Computed values

| Formula | Symmetry | Method | Volume-normalised absorption cross-section of a small spherical particle in water over 400–700 nm [μm²/μm³] | Volume-normalised absorption cross-section of a small spherical particle in water over 700–1350 nm [μm²/μm³] |
|---|---|---|---|---|
| Ca3Pd6PtB2 | R-3m | DFT (r2SCAN) | 22 | 4.7 |